Computed values

r2SCAN meta-GGA gives Rh3Pb2Se2 [R-3m, rhombohedral] an average DOS within approximately ±0.4 eV of the Fermi level of 0.463 states/eV per atom.

DFT (PBEsol) gives Nb4C5 [I4/m, tetragonal] an average DOS within approximately ±0.4 eV of the Fermi level of 0.405 states/eV per atom.